DFT results

Task: estimate the HSE06-D3(BJ)//r2SCAN+rVV10 result for the etch step (*N)2(*NH)Si(NH2) + HI(g) → (*N)2(*NH)SiI + NH3(g) (HI replacing NH2) on β-Si3N4(0001) with 6.0 NH2 and 6.0 NH per nm² (1.50 nm² cell) (remark: r2SCAN+rVV10 missed its lab check on barriers; a higher saddle may lie on the way; the saddle covers only a later part of the step; the saddle covers only part of the step; the saddle may be that of another motion).
Answer: ETS − E_products(ads) 1.42 eV